RPBE//rev-vdW-DF2 predicts that AlHBr* → AlH* + Br* on Mo(110) (remark: a bond is so stretched that an adsorbate may be little more than its pieces; no saddle, as the path falls straight to the products) has a barrier along the proposed path, relative to the adsorbed reactant of 0.13 eV.